[LDA] monoclinic Cu5Na8O10 (Cm): density of states within about 0.4 eV of the Fermi level = 0.371 states/eV per atom, largest spin moment on one atom = 0.000 μB
[PBEsol] paramontroseite vanadium dioxide (Pnma), point defect Mg_V, sublattice concentration 1/8: substitution energy = -0.19 eV